DFT results

When ZrO2 (polar orthorhombic, No. 29) doped with Ca and Nb on 6.25% and 12.5% of the cation sites respectively (at zero stress, one Zr26Nb4Ca2O64 SQS realization, spatially uniform switching, roles of polar and spacer layers exchanged) is calculated with HSE06 on r2SCAN+rVV10 geometries, the calculated E_g (at the transition state) is 4.54 eV.
When a near-interface O vacancy at SiO2 on fully relaxed Si0.75Ge0.25(001) (3.1 Å deep in the a-SiO2 layer measured from interface 1, bonded to 2 Si) is calculated with HISS (remark: one site in one model; shallow levels aren't counted), the charge state with the lowest formation energy at every Fermi level in the Si0.75Ge0.25 gap is 0.00 e.
We ran r2SCAN+rVV10 on the band of the bend of CH bonded to two C and Hf (mixed with the Si-O stretch of OH bonded to Si; the 4th highest in wavenumber of 5 such; 5 modes per cell) at the reacting site after the step O-Hf(C5H5)2Cl* + H2O → O-Hf(C5H5)2(OH)* + HCl (earlier: HfCp2Cl2 binds at O-H and loses Cl as HCl) on hydroxylated α-cristobalite SiO2(101) (single silanols, 4.9 OH/nm²) (slab model with a cell area of 1.6 nm²) (remark: such values missed their lab check in r2SCAN+rVV10; the product may have lower forms) and found that its harmonic band position averaged over modes with intensities as weights is 943 cm-1 and its harmonic wavenumber ν̃ of the deuterated analogue (D instead of H) is 754 cm-1.
When the reaction NMe2* → NMe* + CH3* (ligand's decomposition on a metal; following HNMe2 → NMe2* + H) on W(110) surface, no adsorbates or surface termination groups (1.13 nm² simulation cell) is calculated with r2SCAN+rVV10, the TS bond length of the N–C bond that is cleaved is 1.97 Å and the lower-bound estimate of the transition structure's imaginary frequency is 630 cm-1.
When an isolated Ni adatom on Ir(100) is calculated with transition-state theory on PBEsol with r2SCAN+rVV10's prefactor (remark: the same calculation in r2SCAN+rVV10 missed its lab check on barriers; functionals disagree on its spin), the hopping rate per path in the easiest direction at 25 °C is 0.0013 s⁻¹, the hopping rate per path in the easiest direction at 100 °C is 1.6 s⁻¹, the hopping rate per path in the easiest direction at 250 °C is 5700 s⁻¹ and the hopping rate per path in the easiest direction at 400 °C is 530000 s⁻¹.
We ran PBEsol (partly with r2SCAN force constants) + T-matrix and Boltzmann transport on a vacancy on Ga's site in zinc-blende GaSb (F-43m) (charge -3, no free-carrier scattering, 1e20 defects/cm³) (remark: the same calculation in r2SCAN missed its lab check on dopants that give free carriers; the defect's scattering is probably a little low; from a small supercell, whose images affect the defect strongly; the host's gap nearly or wholly closes in this functional; a lower structure may have been missed; this charge state may not be the stable one) and found that its κ_L (300 K, boundary MFP 20 nm) is 2.63 W/m-K, its κ_L (300 K, boundary MFP 100 nm) is 4.35 W/m-K and its κ_L (300 K, boundary MFP 1000 nm) is 6.96 W/m-K.
When an In atom (bonded to 5 O; 3.12 Å from the defect) at interstitial H (charge +1; as a hydroxyl; nearest metals Zn at 2.4 Å, Ga at 2.5 Å, Zn at 2.5 Å, In at 2.9 Å and In at 3.1 Å) in amorphous InGaZnO_x (In/Ga/Zn molar ratio 3/2/1) is calculated with r²SCAN (remark: not checked against measurements; a learned potential made the glass; without the cell's charged background, about 0.2 eV higher per unit of positive charge; with the core hole its sign may differ), the In 1s binding energy shift without final-state effects, relative to the In average in the defect-free film is -0.12 eV and the initial-state In 1s core-level binding energy shift relative to the same atom in the defect-free structure is -0.06 eV.
We ran r2SCAN+rVV10 on the reaction H(surface) + HF(g) → F(surface) + H2(g) on (2×1)-reconstructed Ge(100) with one H on every dimer atom after H→F exchange of 6.3 per nm² (in-plane supercell area: 1.28 nm2) (remark: this method missed its lab check on metals) and found that its mean reaction energy between zero coverage and this coverage is -0.28 eV and its average reaction energy from 4.7 per nm² to this coverage is -0.16 eV.
When OH/H-terminated GaN(10-10) (OH on every top Ga, H on every top N) with 1.0 OH nm⁻² exchanged for Br (in-plane supercell area: 0.99 nm2) is calculated with r2SCAN+rVV10, the E_HOMO of the slab's top half (vs. vacuum level) is -6.79 eV and the LUMO energy of the top half of the slab with respect to the vacuum level is -3.86 eV.
We ran r2SCAN-D4//ωB97X-D3(BJ) on gas-phase DEA to NbCl5(py) forming NbCl4(py)⁻ + Cl (py: pyridine) (remark: not checked against measurements) and found that its thermodynamic threshold (T = 0 K) is 1.01 eV.
When a Zn atom (bonded to 3 O at 1.84 to 1.93 Å) in amorphous InGaZnO_x (In/Ga/Zn molar ratio 1/3/6) (quenched structure 8, no defects) is calculated with r2SCAN with semicore states (remark: such values missed their lab check; a learned potential made the glass), the nuclear quadrupole coupling constant C_Q of ⁶⁷Zn is 54.2 MHz.
We ran r²SCAN on (111) cleavage of lithium fluoride (Fm-3m) (fracture surfaces ending in Li and F layers respectively, originally 1.15 Å apart) and found that its traction at a rigid opening displacement of 0.15 Å is 15.4 GPa, its traction at a rigid opening displacement of 0.3 Å is 25.8 GPa, its traction at a rigid opening displacement of 0.45 Å is 35.6 GPa, its traction at a rigid opening displacement of 0.6 Å is 40.4 GPa, its traction at a rigid opening displacement of 0.8 Å is 44.6 GPa and its traction at a rigid opening displacement of 1.05 Å is 47.5 GPa.
We ran HISS on interstitial O next to interstitial O in InGaZnO4 (P2/m) (with its cations ordered, net spin 1 μB at charge -1 and 0 μB at charge -2) (remark: one charge is never the lowest (negative U); the pair isn't bound at some charges; from an extrapolated curve; such barriers missed their lab check, and real ones can be far lower) and found that its classical thermal barrier for hole capture from the 1D configuration-coordinate model, starting charge state -2 is 0.35 eV.
When niobium at the hafnium position paired with an oxygen monovacancy (Nb_Hf–V_O) in monoclinic hafnium oxide (P21/c) (charge -1, spin 1, on the O site with 4 Hf at a mean 2.20 Å, about C1 symmetry, nucleus: Hf with 7 O at 2.04 to 2.26 Å, 3.41 Å from the atom with the most spin) is calculated with HSE06 (remark: hardly checked against measurements for such a metal; the isotropic part lacks core polarization), the smallest-magnitude principal value of the ¹⁷⁷Hf hyperfine tensor is 8.46 MHz, the intermediate-magnitude principal value of the ¹⁷⁷Hf hyperfine tensor is 8.88 MHz and the ¹⁷⁷Hf HFC principal value A_ii (greatest in magnitude) is 9.21 MHz.
When the barium titanate (001) surface (P4mm) (tetragonal perovskite structure, 16.5 Å slab, with a stepped cut in a cell of 7.94 × 7.94 Å, on one of the slab's two faces, for the O atom 1.76 Å below the outermost atom) is calculated with r²SCAN (remark: in r2SCAN the structure is unstable, or nearly so, even before it's strained; may depend on the slab's thickness), the q_Bader is -1.23 e and the d_min(O-Ti) is 1.859 Å.
We ran PBEsol on HSE06 geometries on Ca on Si's site in 4H-SiC (P63mc) (4H polytype, charge -1, spin 1/2, on the quasi-cubic site of Si, about Cs symmetry, nucleus: Si with 4 C at 1.85 to 1.89 Å, 4.44 Å from the atom with the most spin, mean of 2 alike) (remark: rough, as it's sensitive to the k-mesh; the isotropic part lacks core polarization) and found that its isotropic ²⁹Si hyperfine parameter A_iso is -0.85 MHz and its b(²⁹Si) (A∥ = a + 2b) is -2.44 MHz.
We ran transition-state theory with Eckart tunneling on PW6B95-D3(BJ)//ωB97X-D3(BJ) on the gas-phase protolysis Ta(OH)2I3 + H2O → Ta(OH)3I2 + HI (remark: the same calculation in ωB97M-V missed its lab check on rates; overstated, as the saddle lies below the reactants) and found that its log₁₀[k_∞(100 °C)/(cm³ molec⁻¹ s⁻¹)] is -14.3, its log₁₀[k_∞(200 °C)/(cm³ molec⁻¹ s⁻¹)] is -14.3, its log₁₀[k_∞(300 °C)/(cm³ molec⁻¹ s⁻¹)] is -14.3 and its log₁₀[k_∞(400 °C)/(cm³ molec⁻¹ s⁻¹)] is -14.2.
We ran r²SCAN on an unsupported (111) film with a thickness of 0.39 nm, made of tantalum carbide (Fm-3m) (3-layer slab, Ta-terminated on both sides) (remark: this method missed its lab check on elements' work functions) and found that its WF is 4.86 eV.
When the etch step (*N)(*O)2SiF + HF(g) + HF(g) → (*N)(*O)SiF2 + *OH + HF(g) (HF breaking the Si-O back bond, with a second HF as the proton's relay) on amorphous Si2N2O with 1.7 NH2, 3.4 OH and 3.4 NH per nm² (at the Si that starts bonded to F at 1.59, O at 1.62, O at 1.62 and N at 1.70 Å, whose 1.62 Å bond breaks, 1.18 nm² cell) is calculated with HSE06-D3(BJ)//r2SCAN+rVV10 (remark: r2SCAN+rVV10 missed its lab check on barriers; its edge-sharing tetrahedra may be unusually reactive; one patch of a glass that a learned potential made; one site of one small amorphous model; the surface is metastable, as it has a lower form), the activation barrier relative to the adsorbed reactants is 1.25 eV, the ΔE_TS vs. isolated reactants is -0.16 eV and the backward activation energy E_a,b (adsorbed products as reference) is 0.77 eV.
When a CuInP2S6-type monolayer of AgScP2Se6 (relaxed from a polar start, dipole pointing up) is calculated with LDA (remark: the same calculation in r2SCAN+rVV10 missed its lab check; it has no polar well), the mobile-cation height above the midplane is -0.001 Å.
We ran r²SCAN on nitrogen at the oxygen position paired with yttrium at the aluminum position (N_O–Y_Al) in α-alumina (R-3c) (lowest-energy structure taken separately for each charge) (remark: not checked against measurements) and found that its defect relaxation volume for q = 0 is 15.5 Å3.
When tetragonal (P42/nmc) ZrO2 co-doped with 3.12 at.% Sc and 3.12 at.% V (cation basis) (fully relaxed, single Zr30ScVO64 SQS) is calculated with r²SCAN (remark: the same calculation in r2SCAN+rVV10 missed its lab check), the energy relative to the polar orthorhombic Pca2_1 phase is 5.9 meV per formula unit.
When a Ta atom (bonded to 5 F, and to N of the surface) of intact adsorbed TaF5 on bare TiN(100) (coverage 0.86 per nm²) is calculated with r2SCAN ΔSCF on r2SCAN+rVV10 geometries (remark: its lab check passed, but had no case like this; its calibration, in a metal, may not carry over; less sure for a transition metal in a compound), the E_B(Ta 4f7/2) (E_F = 0, calibrated to one experimental line) is 25.75 eV.
When technetium at the tin position (Tc_Sn) in rutile tin dioxide (M_tot = 1 μ_B at q = +2, M_tot = 2 μ_B at q = +1) is calculated with HSE06 (remark: such barriers missed their lab check, and real ones can be far lower), the classical barrier for electron capture at charge state +2 (configuration-coordinate diagram) is 0.52 eV, the activation barrier for capture of an electron at charge +2, Marcus model is 0.49 eV, the classical thermal barrier for hole capture from the 1D configuration-coordinate model, starting charge state +1 is 0.00 eV and the Marcus barrier for hole capture in charge state +1 is 0.00 eV.
We ran r2SCAN+rVV10 on antipolar orthorhombic (Pbca) ZrO2 with S on 3.12% of the anion sites (fully relaxed Zr32O62S2 supercell) (remark: not checked against measurements) and found that its calculated E_g (counting any defect levels) is 3.49 eV.
We ran r2SCAN on HSE06 geometries on magnesium at a substitutional site paired with a single vacancy (Mg_C–V_C) in diamond (carbon) (charge -1, spin 3/2, about C2h symmetry, nucleus: C with 4 C at 1.54 to 1.55 Å, 2.42 Å from the atom with the most spin, mean of 4 alike) (remark: the ground state is unsure; in a test radical the isotropic part was over 25% off the all-electron value) and found that its A_iso(¹³C) is 8.73 MHz and its dipolar ¹³C hyperfine coupling constant T (A∥ = a_iso + 2T) is 1.50 MHz.
We ran DD-PBE0 on HSE06 geometries on N on O's site next to S on O's site in β-Ga2O3 (C2/m) (charge 0, spin 1/2, on the O site with 3 Ga at a mean 1.91 Å and the O site with 3 Ga at a mean 1.87 Å, about C1 symmetry, nucleus: N with 3 Ga at 1.86 to 1.94 Å, part of the defect and with the most spin) (remark: this charge is never the stable one) and found that its ¹⁴N Fermi contact hyperfine constant is 33.7 MHz, its dipolar hyperfine coupling T of ¹⁴N (A∥ = A_iso + 2T) is 41.0 MHz, its ¹⁴N nuclear quadrupole coupling constant is 4.18 MHz and its net spin within the atom's Voronoi cell is 0.874 electrons.
We ran ωB97X-D3(BJ) on the reactant complex of the gas-phase abstraction Ir(Me-amd)(CO)2 + NH2 → Ir(CH3NC(CH3)NCH2)(CO)2 + NH3 (doublet; Me-amd: N,N'-dimethylacetamidinate) and found that its C–H separation for the bond that undergoes scission in the reaction is 1.10 Å, its C–H Mayer BO (bond cleaved in the reaction) is 0.95, its d(N–H) for the bond formed by the reaction is 3.19 Å and its Mayer bond order (MBO) of the N–H bond created during the reaction is 0.00.
When the gas-phase reaction CHCCHCCO → CHCCHC + CO is calculated with ωB97M-V//PBE0-D3(BJ) (remark: not checked against measurements; a species has a lower, rearranged form), the ΔH_rxn at 298 K is 378.8 kJ mol⁻¹.
When extra C atom at an interstitial site near the amorphous Al2O3/amorphous InGaZn4O7 interface (interface 2, 2.0 Å inside the a-Al2O3, the +2 charge state binding to 1 Al and 2 O, the 0 state to 2 Al and 1 O) is calculated with HSE06 (remark: one site in one model), the net magnetic moment (spin only) in charge state +1 is 1 μ_B, the shortest bond length of the C atom, to O, charge state +1 is 1.216 Å, the intrinsic atomic orbital charge, C atom, q = +1 is 0.10 e and the Hirshfeld spin population of the most spin-polarized atom, C, charge state +1 is 0.59 μ_B.
We ran r²SCAN on a Ga atom (bonded to 4 O; 3.54 Å from the defect) at an O vacancy (charge +2; the missing O was bonded to 2 Ga and 1 Zn; nearest metals Ga at 2.0 Å, Zn at 2.1 Å, Zn at 2.7 Å, Ga at 3.2 Å and Ga at 3.2 Å) in amorphous InGaZnO_x (In/Ga/Zn molar ratio 2/3/1) (remark: such values missed their lab check; a learned potential made the glass; includes a lasting rearrangement of the glass) and found that its gallium-71 quadrupolar coupling C_Q is 19.4 MHz and its quadrupolar asymmetry is 0.74.
We ran HSE06 on r2SCAN geometries on an O atom (bonded to 4 In; 2.97 Å from the defect) at interstitial H (charge +1; as a hydroxyl; nearest metals Ga at 2.7 Å, Ga at 2.7 Å, In at 2.8 Å, In at 2.8 Å and In at 3.0 Å) in amorphous InGaZnO_x (In/Ga/Zn molar ratio 4/1/1) (remark: such values missed their lab check; a learned potential made the glass) and found that its electric quadrupole coupling constant C_Q of the O-17 nucleus is -1.66 MHz.